{"compound": "Sc2VAsO8", "space_group": "Amm2", "system": "(001) biaxial strain, ε_∥ = +2.25%, ε_⊥ = 0", "method": "HSE06", "average nearest-neighbor distance ⟨d_NN⟩ [Å]": 1.751, "shortest O–neighbor distance in the first coordination shell [Å]": 1.649, "longest center-to-vertex distance in the O coordination polyhedron [Å]": 1.776}
{"compound": "RbAuF6", "space_group": "R-3", "method": "HSE06", "remark": "doubtful: two programs disagree under PBEsol", "average nearest-neighbor distance ⟨d_NN⟩ [Å]": 2.046}
{"compound": "C14H14Cl2N2OHg", "space_group": "P-1", "system": "on the lattice of C14H14Cl2N2OZn", "method": "HSE06+D3", "average nearest-neighbor distance ⟨d_NN⟩ [Å]": 1.250, "average distance from the Hg site to its 4 nearest neighbors [Å]": 2.390}
{"compound": "RhAg3Cu4", "space_group": "P2/m", "system": "+2.4% biaxial strain in the (001) plane, other dimensions held", "method": "r²SCAN", "average nearest-neighbor distance ⟨d_NN⟩ [Å]": 2.660, "shortest Ag–neighbor distance in the first coordination shell [Å]": 2.644, "longest center-to-vertex distance in the Ag coordination polyhedron [Å]": 2.851}
{"compound": "VMo2Se2Te4", "space_group": "P3m1", "system": "on the lattice of HfMo2Se2Te4", "method": "rVV10", "average nearest-neighbor distance ⟨d_NN⟩ [Å]": 2.718, "average distance from the V site to its 6 nearest neighbors [Å]": 2.607}
{"compound": "V3MoC4", "space_group": "P4/mmm", "system": "using the V3CrC4 cell parameters", "method": "r²SCAN", "average nearest-neighbor distance ⟨d_NN⟩ [Å]": 2.020, "average distance from the Mo site to its 6 nearest neighbors [Å]": 2.080}
{"compound": "CoRu2Sb", "space_group": "Fm-3m", "system": "+3% biaxial strain in the (111) plane, other dimensions held", "method": "GGA-PBEsol", "average nearest-neighbor distance ⟨d_NN⟩ [Å]": 2.636, "shortest Ru–neighbor distance in the first coordination shell [Å]": 2.631, "longest center-to-vertex distance in the Ru coordination polyhedron [Å]": 2.715}
{"compound": "CaCoNiGe2", "space_group": "I-4m2", "system": "-3% biaxial strain in the (001) plane, other dimensions held", "method": "GGA-PBEsol", "average nearest-neighbor distance ⟨d_NN⟩ [Å]": 2.438, "shortest Ca–neighbor distance in the first coordination shell [Å]": 3.001, "longest center-to-vertex distance in the Ca coordination polyhedron [Å]": 3.177}